Simulation summary

Formula & System & Method & Remark & Log10 of the rate constant in cm³ molecule⁻¹ s⁻¹ (100 °C, high-pressure limit) & Log10 of the rate constant in cm³ molecule⁻¹ s⁻¹ (200 °C, high-pressure limit) & Log10 of the rate constant in cm³ molecule⁻¹ s⁻¹ (300 °C, high-pressure limit) & Log10 of the rate constant in cm³ molecule⁻¹ s⁻¹ (400 °C, high-pressure limit) \\
\hline
the gas-phase reaction Si(CH3)3(NHSi(CH3)3) + SiCl(OSiH3)3 → SiCl(CH3)3 + Si(CH3)3(NHSi(OSiH3)3) & second reactant: a molecular model of a chloride; surface modeled: silica & transition-state theory with Eckart tunneling on PBE0-D3(BJ)//ωB97X-D3(BJ) & not checked against measurements; part of the path wasn't followed, so the barrier may be higher & -29.6 & -27.3 & -25.7 & -24.6 \\